rev-vdW-DF2 predicts that an ordered monolayer of the carboxylic acid C11H5F17O2 (R-COOH → RCOO* + ½ H2, R = 1H,1H,2H,2H-perfluorodecyl) on adsorbate-free Cu(100) surface (1-molecule cell, 2.25 molecules/nm²) (remark: not checked against measurements) has a SAM formation energy per molecule vs the unfunctionalized surface and gas-phase precursor (negative if exothermic) of -1.53 eV, a reaction energy per unit area relative to the uncoated surface and gas-phase molecules (negative = favorable) of -3.4 eV/nm² and a substrate work function before coating of 4.81 eV.